DFT results

[HSE03] Tl4H3F, sheet (remark: doubtful): VBM depth below vacuum = 4.8 eV